r²SCAN predicts that Ag3HgF7 (Cm) has a calculated bandgap of 0.05 eV.
r²SCAN predicts that YScOSe2 (#129) has a calculated bandgap of 0.11 eV.